Computed values

GGA-PBEsol predicts that Zr substituting for Pd in Pd (Fm-3m) (1 in 27) has a DOS within ~0.4 eV of E_F of 1.432 states/eV per atom.
r2SCAN+rVV10 predicts that Ti2TaMo6 (C2/m) has a DOS within ~0.4 eV of E_F of 0.805 states/eV per atom.